orthorhombic Ag2Ba3O5 (space group Immm) was studied in r2SCAN, where its magnetization M equals 0.00 μ_B/atom.
orthorhombic B2Cu2S5Zn (space group C2221) was studied in r2SCAN, where its volume equals 15.1 A^3/atom.
monoclinic O8TlV3 (space group P21/m) was studied in r2SCAN, where its mass per unit volume equals 4.92 g/cm³, its decomposition energy (negative if stable) equals -5 meV atom⁻¹ and its atomisation energy per atom equals 5.57 eV/atom.
double perovskite Ca2CrMoO6 was studied in a study of an altermagnet's splitting in HSE06 (with r²SCAN+U's k-mesh correction) (remark: from a coarse k-mesh), where its HSE06 mean altermagnetic band splitting equals 0.019 eV.
Within r2SCAN, trigonal P4TaV3 (space group P-3m1) is found to have an incompressibility of 183 GPa.
Within r²SCAN+rVV10, hexagonal AsBaPt (space group P-6m2) (non-spin-polarized) is found to have a volume of 25.6 A^3/atom.
Within r²SCAN+U, Mn3V2SbO12 (space group Cc) is found to have a degree of spin polarisation of a current flowing in the best direction of 0.0 %, a maximum altermagnetic spin splitting of 0.00 eV, an average AM spin splitting of 0.000 eV and an energy gain of the most stable altermagnetic configuration over the lowest non-altermagnetic one of -18.8 meV per magnetic atom.
tetragonal B2Os5SiW2 (space group P4/mbm) was studied in PBE, where its volume equals 12.6 A^3/atom.
Within r2SCAN, LuTiO3 (space group R32) is found to have a mass per unit volume of 7.41 g/cm³, a decomposition energy (negative if stable) of 112 meV atom⁻¹ and an atomisation energy per atom of 6.92 eV/atom.
α-BeH2 was studied in r2SCAN, where its calculated smallest valence-to-conduction band separation at the same k-point equals 6.00 eV.
Within r2SCAN, hexagonal AlF4Rb (space group P-62m) is found to have an E_f of -3.65 eV/atom.
orthorhombic O5RuV (space group Imma) was studied in r²SCAN+U, where its volume equals 14.1 A^3/atom.